DFT results

When a neutral Ca-on-Y antisite in CaYAgCu (F-43m) (32-atom cell) is calculated with LDA, the density of states within about 0.4 eV of the Fermi energy is 0.706 states/eV per atom.
When a neutral Sc vacancy defect (Vac(Sc)) in ScFe₂Al₄ (I4/mmm) (28-atom cell) is calculated with HISS, the density of states within about 0.4 eV of the Fermi energy is 0.303 states/eV per atom, the electron spin polarization in an energy window around EF is -24.65 %, the M_tot per cell is 18.8 μ_B and the maximum local spin moment is 2.836 μ_B.
When O substituting for Se in PdSe2 (Pa-3) (1 in 16) is calculated with BEEF-vdW, the density of states within about 0.4 eV of the Fermi energy is 0.593 states/eV per atom.
We ran HSE06 on Mg substituting for Ti (next to 1 C) in Ti3GaC (C2/m) (1 in 18) and found that its density of states within about 0.4 eV of the Fermi energy is 0.455 states/eV per atom.
We ran PBEsol on Si substituting for Ga in CrCo2Ga (Fm-3m) (1 in 8) and found that its density of states within about 0.4 eV of the Fermi energy is 0.918 states/eV per atom, its electron spin polarization in an energy window around EF is 83.24 %, its M_tot per cell is 25.04 μ_B and its maximum local spin moment is 1.691 μ_B.
When Zr₅CSb₃ (P6₃/mcm) is calculated with mBEEF, the density of states within about 0.4 eV of the Fermi energy is 0.529 states/eV per atom.
When neutral Ga on the Pd site (Ga(Pd)) in MgPd₂Ga (P4/mmm) (32-atom cell) is calculated with r2SCAN+rVV10, the density of states within about 0.4 eV of the Fermi energy is 0.349 states/eV per atom.
We ran r2SCAN on SrMg2AuGa (I4mm) and found that its density of states within about 0.4 eV of the Fermi energy is 0.557 states/eV per atom.